Simulation summary

Q: What does ωB97M-V//ωB97X-D3(BJ) give for the gas-phase dissociation GaMeI⁺ → GaI⁺ + CH3 (remark: not checked against measurements)?
A: The ΔE of dissociation at 0 K is 3.28 eV.

Task: estimate the ωB97M-V//ωB97X-D3(BJ) result for the gas-phase dissociation Zr(MeCp)2(OMe)⁻ → Zr(MeCp)2 + OCH3⁻ (remark: not checked against measurements; more diffuse functions might bind the anion more).
Answer: ΔE of dissociation at 0 K 3.42 eV

Q: What does ωB97M-V//ωB97X-D3(BJ) give for the gas-phase dissociation ScH2(OH)⁺ (rearranged) → ScH2⁺ + OH (remark: not checked against measurements; a ground state's spin is unsure)?
A: The ΔE of dissociation at 0 K is 5.09 eV.

Task: estimate the ωB97M-V//ωB97X-D3(BJ) result for RuF4⁺ formation from gaseous RuOF4⁺ by neutral loss of O (remark: not checked against measurements; unsure, as CCSD(T) disagrees; a ground state's spin is unsure).
Answer: ΔE of dissociation at 0 K 2.58 eV

Q: What does ωB97M-V//ωB97X-D3(BJ) give for the gas-phase dissociation ZnMeEt⁺ → ZnEt + CH3⁺ (remark: not checked against measurements)?
A: The ΔE of dissociation at 0 K is 4.38 eV.

Q: What does ωB97M-V//ωB97X-D3(BJ) give for TaO2Br⁺ → Br⁺ + TaO2 in the gas phase (remark: not checked against measurements)?
A: The ΔE of dissociation at 0 K is 5.22 eV.

Task: estimate the ωB97M-V//ωB97X-D3(BJ) result for the gas-phase dissociation TiCpBr2⁻ → TiBr2 + Cp⁻ (remark: not checked against measurements).
Answer: ΔE of dissociation at 0 K 3.90 eV

Q: What does ωB97M-V//ωB97X-D3(BJ) give for the gas-phase dissociation MeOCH2CH2OMe⁺ → CH3OCH2CH2O + CH3⁺ (parent molecule: 1,2-dimethoxyethane) (remark: not checked against measurements)?
A: The ΔE of dissociation at 0 K is 4.32 eV.

Task: estimate the ωB97M-V//ωB97X-D3(BJ) result for the dissociation of rearranged CClBr2I⁺ into CClBr2 and I⁺ in the gas phase (remark: not checked against measurements; the ion is at best metastable).
Answer: ΔE of dissociation at 0 K 2.37 eV

Task: estimate the ωB97M-V//ωB97X-D3(BJ) result for Al(NiPr2)⁺ formation from gaseous AlCl(NiPr2)⁺ by neutral loss of Cl (remark: not checked against measurements).
Answer: ΔE of dissociation at 0 K 4.60 eV

Q: What does ωB97M-V//ωB97X-D3(BJ) give for the gas-phase dissociation Sn(SH)⁺ → Sn + SH⁺ (remark: not checked against measurements; an atom's spin-orbit lowering may be too small)?
A: The ΔE of dissociation at 0 K is 6.35 eV.

Task: estimate the ωB97M-V//ωB97X-D3(BJ) result for the dissociation of rearranged CuCl2⁺ into CuCl and Cl⁺ in the gas phase (remark: not checked against measurements; the double hybrid and the other functionals disagree).
Answer: ΔE of dissociation at 0 K 5.07 eV

Task: estimate the ωB97M-V//ωB97X-D3(BJ) result for the gas-phase dissociation RhCp(C4H6)⁺ → RhCp + 1,3-C4H6⁺ (ligand: butadiene) (remark: not checked against measurements).
Answer: ΔE of dissociation at 0 K 5.03 eV

Q: What does ωB97M-V//ωB97X-D3(BJ) give for PFCl⁺ formation from gaseous PF2Cl⁺ by neutral loss of F (remark: not checked against measurements)?
A: The ΔE of dissociation at 0 K is 3.24 eV.

Q: What does ωB97M-V//ωB97X-D3(BJ) give for CO⁺ formation by elimination of neutral FeI(CO)2 from gas-phase FeI(CO)3⁺ (remark: not checked against measurements; far from the other functionals; a ground state's spin is unsure)?
A: The ΔE of dissociation at 0 K is 7.28 eV.

Q: What does ωB97M-V//ωB97X-D3(BJ) give for BBr2I⁺ → Br⁺ + BBrI in the gas phase (remark: not checked against measurements)?
A: The ΔE of dissociation at 0 K is 6.27 eV.

Task: estimate the ωB97M-V//ωB97X-D3(BJ) result for the gas-phase dissociation SiMe2(OEt)⁺ → SiMe2⁺ + OEt (remark: not checked against measurements; a structure keeps a stray imaginary mode).
Answer: ΔE of dissociation at 0 K 5.56 eV

Q: What does ωB97M-V//ωB97X-D3(BJ) give for the gas-phase dissociation GaF2(OH)⁺ → GaF2 + OH⁺ (remark: not checked against measurements)?
A: The ΔE of dissociation at 0 K is 5.28 eV.

Q: What does ωB97M-V//ωB97X-D3(BJ) give for the gas-phase dissociation Al(iPr)Cl⁺ → AlCl + iPr⁺ (remark: not checked against measurements)?
A: The ΔE of dissociation at 0 K is 1.49 eV.

Task: estimate the ωB97M-V//ωB97X-D3(BJ) result for the fragmentation of gaseous IO⁺ to O⁺ and neutral I (remark: not checked against measurements).
Answer: ΔE of dissociation at 0 K 6.15 eV

Task: estimate the ωB97M-V//ωB97X-D3(BJ) result for gas-phase Cl⁻ elimination from CHFCl2⁻ (a complex of weakly interacting fragments) to form CHFCl (remark: not checked against measurements).
Answer: ΔE of dissociation at 0 K 0.57 eV

Q: What does ωB97M-V//ωB97X-D3(BJ) give for the gas-phase dissociation TiCl2(NEtMe)⁺ (rearranged) → TiCl(NEtMe) + Cl⁺ (remark: not checked against measurements)?
A: The ΔE of dissociation at 0 K is 10.28 eV.

Q: What does ωB97M-V//ωB97X-D3(BJ) give for the gas-phase dissociation SiF4(NHMe2)⁺ (in loosely held pieces) → SiF3(NHMe2) + F⁺ (remark: not checked against measurements)?
A: The ΔE of dissociation at 0 K is 15.75 eV.

Q: What does ωB97M-V//ωB97X-D3(BJ) give for the gas-phase dissociation YCl3(C2H4)⁺ (in loosely held pieces) → YCl3 + C2H4⁺ (remark: not checked against measurements; DFT may falsely share the charge between the ion's pieces)?
A: The ΔE of dissociation at 0 K is 1.03 eV.

Q: What does ωB97M-V//ωB97X-D3(BJ) give for the unimolecular decomposition RuCl3Br⁻ → Br⁻ + RuCl3 in vacuum (remark: not checked against measurements)?
A: The ΔE of dissociation at 0 K is 2.79 eV.

Q: What does ωB97M-V//ωB97X-D3(BJ) give for the breakup of the free SnH(NH2)2⁻ ion into separated SnH(NH2) and NH2⁻ fragments (remark: not checked against measurements)?
A: The ΔE of dissociation at 0 K is 2.76 eV.

Task: estimate the ωB97M-V//ωB97X-D3(BJ) result for the gas-phase dissociation SiMe(NH2)2⁺ → SiMe(NH2) + NH2⁺ (remark: not checked against measurements).
Answer: ΔE of dissociation at 0 K 8.51 eV

Q: What does ωB97M-V//ωB97X-D3(BJ) give for cleavage of free Mo(CO)(PH3)⁺ into Mo(PH3) and CO with the charge remaining on Mo(PH3) (remark: not checked against measurements)?
A: The ΔE of dissociation at 0 K is 1.05 eV.

Task: estimate the ωB97M-V//ωB97X-D3(BJ) result for the gas-phase dissociation SbCl2(OMe)⁻ → SbCl2 + OCH3⁻ (remark: not checked against measurements).
Answer: ΔE of dissociation at 0 K 3.07 eV

Task: estimate the ωB97M-V//ωB97X-D3(BJ) result for the gas-phase dissociation ZrF(NMe2)⁻ → Zr(NMe2) + F⁻ (remark: not checked against measurements; a ground state's spin is unsure).
Answer: ΔE of dissociation at 0 K 4.04 eV

Task: estimate the ωB97M-V//ωB97X-D3(BJ) result for the gas-phase dissociation Si(OH)2(OEt)2⁺ → Si(OH)(OEt)2 + OH⁺ (remark: not checked against measurements).
Answer: ΔE of dissociation at 0 K 9.41 eV

Q: What does ωB97M-V//ωB97X-D3(BJ) give for the gas-phase dissociation Et2O⁺ → CH3CHOCH2CH3⁺ + H (parent molecule: diethyl ether) (remark: not checked against measurements)?
A: The ΔE of dissociation at 0 K is 0.71 eV.